Fm-3m chromium nitride (100) grown on I4/mmm Ba<sub>3</sub>In<sub>2</sub>O<sub>6</sub>(001) by r²SCAN+rVV10 => work of separation 1.28 J/m², shortest distance across 2.01 Å, interface dipole 1.17 eV
Fm-3m diiridium phosphide (100) grown on Fm-3m terbium nitride (100) by r²SCAN+rVV10 (remark: this method failed a lab check: work of separation) => work of separation 2.57 J/m²
Im-3m tantalum(110) contact to I4<sub>1</sub>/amd hafnium silicate (110) by r²SCAN+rVV10 with HSE06 band edges (remark: this method failed a lab check: a barrier's change between two metals on one substrate) => electron barrier 1.99 eV, hole barrier 5.30 eV
I41md NbAs(001) on I-42d SiO2(001) by r²SCAN+rVV10 with HSE06 band edges (remark: this method failed a lab check: a barrier's change between two metals on one substrate) => electron barrier 3.18 eV, hole barrier 4.65 eV
I-4 zinc thiogallate (100) grown on F-43m zinc sulfide (100) by r²SCAN+rVV10 => work of separation 1.89 J/m², shortest distance across 2.23 Å, interface dipole -0.58 eV
film of Yb<sub>3</sub>Ge<sub>5</sub> on zinc oxide (000-1) by DFT-r2SCAN => interface energy -2.64 J/m²
copper(111)/scheelite-type calcium tungstate (001) interface by r²SCAN+rVV10 => spacing 2.26 Å
P4/mmm MnIr(110) contact to Pna2<sub>1</sub> cadmium diphosphide (100) by r²SCAN+rVV10 with HSE06 band edges (remark: this method failed a lab check: a barrier's change between two metals on one substrate) => electron barrier 1.00 eV, hole barrier 1.12 eV
P6<sub>3</sub>/mmc zirconium(0001) grown on P6<sub>3</sub>/m Ca<sub>5</sub>P<sub>3</sub>O<sub>12</sub>F(0001) by r²SCAN+rVV10 (remark: this method failed a lab check: work of separation) => work of separation 1.12 J/m²
In0.0625Al0.6875Ga0.25Sb/AlAs0.125Sb0.875 on AlSb(001) by HSE06 + SOC => electron barrier from the first layer into the second -0.098 eV, hole barrier from the first layer into the second 0.163 eV, computed first layer's gap 1.354 eV, computed second layer's gap 1.419 eV
Ccce AuSn<sub>4</sub>(010) grown on P4<sub>2</sub>/m palladium sulfide (001) by r²SCAN+rVV10 (remark: this method failed a lab check: work of separation) => work of separation 1.60 J/m²
film of ZrGa<sub>2</sub> on β-Ga<sub>2</sub>O<sub>3</sub>(-201) by DFT-r2SCAN => interface energy -0.53 J/m²
P63/mmc Ru2B3(10-12) on I41/a BaWO4(101) by r²SCAN+rVV10 (remark: this method failed a lab check: work of separation) => work of separation 1.04 J/m²
P-4m2 Ga<sub>2</sub>AsP(112) [zincblende (110)]/Fd-3m germanium(110) interface, fit 2 by r²SCAN+rVV10 (remark: not checked against measurements) => valence offset (film less substrate) -0.71 eV, conduction offset (film less substrate) 0.32 eV
GaAs<sub>1−x</sub>Sb<sub>x</sub> (x = 0.5625)/indium phosphide heterostructure, pseudomorphic on InP(001) by HSE06 + SOC => electron barrier from the first layer into the second -0.180 eV, hole barrier from the first layer into the second 0.872 eV, computed first layer's gap 0.693 eV, computed second layer's gap 1.384 eV
ruthenium(0001)/trigonal boria-type boron oxide (01−11) interface by r²SCAN+rVV10 with HSE06 band edges => electron barrier 3.47 eV
P-62m TaN(10-11) on P4/nmm WO3(001) by r²SCAN+rVV10 => shortest distance across 2.03 Å, interface dipole -1.92 eV
film of tantalum disulfide on indium arsenide (001) by r²SCAN with HSE06 band edges (remark: this method failed its lab check) => electron barrier -0.29 eV, hole barrier 0.54 eV
Pmn2<sub>1</sub> copper zinc silicon sulfide (010) grown on I-42d silver aluminum telluride (103) by r²SCAN+rVV10 => work of separation 0.25 J/m², shortest distance across 2.58 Å, interface dipole -0.18 eV
film of ScNi<sub>5</sub> on beryllium telluride (001) by r²SCAN with HSE06 band edges (remark: this method failed its lab check) => electron barrier 1.75 eV, hole barrier 0.65 eV
hafnium(0001)/rock salt-type sodium chloride (001) interface by r²SCAN+rVV10 (remark: this method failed a lab check: a work of adhesion's change between two substrates) => work of separation 0.44 J/m², work of adhesion (at most twice the metal's surface energy) 0.44 J/m², contact angle 143 degrees
P4/mmm titanium aluminide (101) grown on C2/c tantalum pentoxide (100) by r²SCAN+rVV10 => shortest distance across 1.94 Å, interface dipole -0.18 eV
tantalum(110)/Co-terminated FeSi-type cobalt monosilicide (111) interface by r²SCAN+rVV10 => spacing 1.68 Å
TiGe2 on CdSe(0001) by DFT-r2SCAN => interface energy 0.53 J/m²